hybrid DFT (HSE06) run on Mg5Lu2O8 [I4/mmm] finished: computed Eg = 5.34 eV
r2SCAN+rVV10 run on ZrSe [I41md], (110) surface finished: surface formation energy = 1.65 J m-2
DFT (r2SCAN) run on Ni7Co2 [P-31m] finished: modulus of rigidity = 108 GPa, elastic modulus = 279 GPa
r2SCAN+U run on Mn15Si8O32 [P1] (remark: the magnetic order is undecided) finished: largest site-resolved magnetic moment = 4.26 μ_B, magnetisation μ0M = 0.42 T, ferromagnetic stabilization energy relative to the lowest competing magnetic order = -12 meV per magnetic atom
G₀W₀@r2SCAN (with r2SCAN's spin-orbit coupling added) run on pyrite-type CdSe2 [Pa-3] finished: computed spin-orbit-corrected G0W0 minimum direct gap = 1.85 eV, computed offset of the smallest direct gap above the band gap in G0W0 with SOC = 0.24 eV
DFT (r2SCAN) run on Mg21O20 [Pmmm] finished: modulus of rigidity = 53 GPa, elastic modulus = 127 GPa
DFT (r2SCAN) run on TlY2Pa3O12 [P-3m1], (01-13) surface (remark: may be polar) finished: surface formation energy = 1.10 J m-2
DFT (r2SCAN) run on Zn2Co21Mn15 [P-1], (1-10) slab finished: surface formation energy = 2.33 J m-2
r2SCAN+rVV10 run on AlGa2CaAs3 [R3m] finished: mass density = 4.52 g/cm^3, formation energy ΔEcp relative to the most competing phases = 7 meV per atom, atomization energy per atom = 3.75 eV per atom
DFT (r2SCAN) run on Hf5Ca12GeO24 [P2/m] finished: K0 = 137 GPa
DFT (r2SCAN) run on MgZn2BeTe4 [Pc] finished: enthalpy of formation = -0.64 eV per atom
DFT (r2SCAN) run on PbSbF7 [P21] finished: enthalpy of formation = -2.56 eV per atom